{"formula": "Y₂Si₂O₇ glass", "case": "one Ar atom", "xc": "transition-state theory on r2SCAN on r2SCAN+rVV10 geometries", "remark": "not checked against measurements; a learned potential made the glass; uncertain by an order of magnitude or more; a real film may be far more permeable; in some cells one of the path's saddles is unconfirmed, so the barrier may be too low, or a lower path may be missing", "log10 of the permeability in mol/(m s Pa) (dilute gas, 25 °C, median over 5 cells)": -83.4, "log10 of the permeability in mol/(m s Pa) (dilute gas, 200 °C, median over 5 cells)": -57.8, "log10 of the permeability in mol/(m s Pa) (dilute gas, 400 °C, median over 5 cells)": -44.9, "log10 of the permeability in mol/(m s Pa) (dilute gas, 900 °C, median over 5 cells)": -31.8}